Simulation summary

NiCr₃O₆ in Ia-3
functional: r2SCAN+U
mass density: 5.24 g/cm^3
formation energy with respect to competing phases: 62 meV/atom
electronic DOS g(E_F): 0.22 per eV per atom